Compound & Symmetry & Case & Theory & Remark & Result \\
\hline
gas-phase dissociation In(MeCp)Me⁺ → InMe⁺ + MeCp & - & - & ωB97M-V//ωB97X-D3(BJ) & not checked against measurements & energy change on dissociation at 0 K 2.80 eV \\
low-density amorphous structure of InGaZnO$_4$ at 5.53 grams per cubic centimetre & - & Zn atom (bonded to 4 O; to 5 O without the defect; 2.62 Å from the defect) at interstitial H (charge +1; as a hydroxyl; nearest metals Zn at 2.5 Å, In at 2.6 Å, Zn at 2.6 Å, Ga at 2.7 Å and Zn at 2.9 Å) & r²SCAN & not checked against measurements; a learned potential made the glass; the structure isn't a minimum in HSE06; includes a lasting rearrangement of the glass; without the cell's charged background, about 0.2 eV higher per unit of positive charge; with the core hole its sign may differ & Zn 1s binding energy shift without final-state effects, relative to the Zn average in the defect-free film -0.40 eV; initial-state ΔBE(Zn 1s) vs. the same atom without the defect 0.31 eV \\
SiF$_2$* dissociation to SiF* + F* at the (321) surface of molybdenum & - & - & harmonic transition-state theory on r2SCAN+rVV10//rev-vdW-DF2 & the same calculation in rev-vdW-DF2 missed its lab check on barriers & log₁₀ of the forward rate constant k$_f$ (s⁻¹) at 200 °C 10.8; log₁₀ of the forward rate constant k$_f$ (s⁻¹) at 300 °C 11.2; log₁₀ of the forward rate constant k$_f$ (s⁻¹) at 400 °C 11.5; lg(k$_{rev}$/s⁻¹) at 300 °C, site-normalised, unit coverages 2.7; log10 of the reactive sticking coefficient at 300 °C 0.0 \\
slab model of the orthorhombic Pbcn HfO$_2$ (111) surface (free-standing, 5 cation layers) & - & planes indexed using lattice constants 4.9, 5.7, 5.2 Å, surface oxygen replaced by NH, 2 on each face of the 48 Å² cell & r2SCAN on r2SCAN+rVV10 geometries & not checked against measurements; it may have no barrier to the lower form; sensitive to the arrangement of H; only metastable & magnitude of the vacuum-level step across the film 0.34 eV \\
Ta$_5$N$_6$ & P6$_3$/mcm & interstitial copper atom (Cu$_{i}$) & PBEsol on r2SCAN geometries & not checked against measurements & solution energy of Cu relative to bulk Cu 2.65 eV \\
Si$_{32}$P$_4$O$_{74}$ supercell representing PSG with Si/P = 8 & - & one triplet O2 molecule, most stable site in a single supercell, center 3.09 Å from the nearest unperturbed host atom, shortest guest–host distance d(O–O) = 3.09 Å & rev-vdW-DF2 on r2SCAN+rVV10 geometries & not checked against measurements; the glass is a bond-switching model; the search can miss sites where the gas takes an electron or reacts & solution energy E$_{sol}$ (gas-phase reference, negative = bound) -0.26 eV \\
SnO2 (P42/mnm) with Mo on 6.25% of the Sn sites (1.7×10²¹ cm⁻³) & - & periodic array of neutral dopants, at the undoped r2SCAN lattice, no spin-orbit coupling & TASK on r2SCAN geometries & not checked against measurements & Mo-projected weight of the conduction-band edge 1.1 %; conduction band edge spin splitting (minority minus majority) 0.037 eV \\
Si(100)-(2×1), with one NH2 and one H on each dimer, and every NH2 on the same side of the row & - & surface N atom (bonded to 2 H and Si, and to Mg of the adsorbate; level with the adsorbate-free surface's top heavy atom; one of 2 alike) beside intact adsorbed MgCp2, coverage 0.85 per nm² & r2SCAN ΔSCF on r2SCAN+rVV10 geometries & its lab check passed, but had no case like this; partly dissociated, with a bond stretched by over 18% & N 1s core-level binding energy (CLBE, from the surface's pre-adsorption vacuum level, aligned to one measured peak) 402.67 eV \\
Pd$_{15}$P$_2$ & R$\bar{3}$ & - & rev-vdW-DF2 & - & maximum phonon frequency without non-analytical term correction (NAC) 391 cm^-1; phonon zero-point energy 0.029 eV per atom; vibrational entropy S$_{vib}$(298 K), per mol f.u. 626.3 J/(mol K) \\
O-doped wurtzite Al$_{0.75}$Sc$_{0.25}$N with O on 6.25% of anion sites and charge-compensating vacancies on 2.08% of cation sites & - & (0001) layer biaxially strained by +2%, one quasi-random Al$_{35}$Sc$_{12}$N$_{45}$O$_3$ structure, one polar domain & r²SCAN & not checked against measurements & elastic tensor component C$_{11}$ 294 GPa; elastic tensor component C$_{12}$ 123 GPa; elastic tensor component C$_{13}$ 114 GPa; elastic tensor component C$_{33}$ 206 GPa; elastic tensor component C$_{44}$ 112 GPa \\
an O vacancy with added S near the interface of amorphous HfO2 on amorphous In2O3 & - & 1.0 Å into the amorphous HfO2 from interface 1 & r²SCAN & one site in one model; a metastable level in HSE06; the same calculation in HSE06 missed its lab check & thermodynamic transition level ε(+1/0) relative to the valence band maximum of amorphous In$_2$O$_3$ 0.45 eV \\
Al(C$_2$H$_5$)I surface species on an Al$_3$Ta(110) slab with aluminum termination & - & - & rev-vdW-DF2 & - & aluminum–iodine bond length in the adsorbate 2.77 Å \\